Q: What does rev-vdW-DF2 give for subsurface O_i in Ta(110) (O areal density 1.6 nm⁻², energetically preferred site in the top 2.15 Å of the solid)?
A: The Δr_max (host atoms) is 0.59 angstrom and the host-lattice strain energy is 1.06 eV.

Q: What does r2SCAN+rVV10 with PBEsol's Born charges and ε∞ give for the perovskite compound NdAlO3 (T = 0 K, single domain, constant-strain conditions, stress-free R-3c geometry, pseudo-cubic c ≥ b ≥ a) (remark: not checked against measurements; functionals give different space groups)?
A: The large-signal permittivity along c over ±1 MV/cm is 23.0, the electric-field-induced polarisation in the c direction at 1 MV/cm is 1.95 μC/cm2 and the c-axis energy storage density (ESD) at 1 MV/cm is 0.98 J/cm³.

Task: estimate the PBEsol on rescaled r2SCAN geometries result for F bound to the Al vacancy in AlOs in Pm-3m, No. 221 (F coordinated by 2 Al, one Os displaced from its lattice site onto the Al sublattice, vacancy formation energy included, referenced to F2 gas and elemental Al) (remark: not checked against measurements).
Answer: solution energy E_sol excluding zero-point energy 1.14 eV and solution energy E_sol with r²SCAN ZPE 1.14 eV

Q: What does transition-state theory on rev-vdW-DF2//r2SCAN+rVV10 give for the reaction Ge2H6(g) + H* → GeH3* + GeH4(g) (exchange with a surface group; the molecule's Ge atom gives one of its own H atoms to the leaving group, and takes the surface's) at a surface Si atom on Si(001) surface with a 2×1 surface unit cell and H termination (2.36 nm² surface cell) (remark: not checked against measurements; a lower path may exist)?
A: The log k (base 10, s⁻¹) referenced to the adsorbed state, T = 800 °C is 5.8.

Q: What does HSE06 ΔSCF on r2SCAN+rVV10 geometries give for a Cl atom (in Cl3Hf; bonded to Hf, and to Zr of the surface; Cl-Hf 2.52 Å, Cl-surface Zr 2.73 Å) of the adsorbed product of the step HfCl4 → HfCl3* + Cl* on clean monoclinic ZrO2(-111) surface (coverage = 0.75/nm2) (remark: not checked against measurements; the product may have lower forms)?
A: The Cl 2p3/2 binding energy minus that of Cl bonded to Hf in gaseous HfCl4 is -2.34 eV.

Task: estimate the r2SCAN result for a Ga atom (bonded to 4 O; 3.00 Å from the defect) at an O vacancy holding one H (charge -1; as H on metal; the missing O was bonded to 2 In and 2 Ga; nearest metals Ga at 2.0 Å, In at 2.1 Å, In at 2.2 Å, Ga at 2.2 Å and In at 3.5 Å) in amorphous In-Ga-Zn-O (In:Ga:Zn = 3:2:1) (remark: such values missed their lab check; a learned potential made the glass; metals trap two of the electrons, and in HSE06 such forms are almost never as stable as charge +1).
Answer: C_Q (e²qQ/h) of ⁷¹Ga -14.6 MHz and electric-field-gradient (EFG) asymmetry η 0.73

Q: What does HSE06+rVV10 on r2SCAN+rVV10 geometries give for one Mo atom on free-standing monolayer 1H-MoTe2 with one Mo vacancy (remark: the same calculation in r2SCAN+rVV10 missed its lab check)?
A: The binding energy at the most stable site, relative to the free atom (positive = bound) is 10.08 eV, the E_TS − E_free atom for penetration through the sheet is -3.10 eV, the relative energy of the deepest site (zero: adatom on pristine sheet) is -8.91 eV and the energy relative to an adatom on the pristine sheet at the transition state for passing through is -1.93 eV.

Q: What does PBE0-D3(BJ) give for the gas-phase reaction AsH2(NH2) → AsH + NH3 (remark: not checked against measurements)?
A: The reaction enthalpy at 298 K is 112.7 kJ/mol and the ΔS(298 K, 1 bar) for the reaction is 128 J/(mol K).